DFT results

orthorhombic Mg<sub>3</sub>ZnSe<sub>2</sub>Te<sub>2</sub> (space group Amm2) / r2SCAN+rVV10 (remark: doubtful) / hole mass (harmonic mean over directions) 0.426 m_e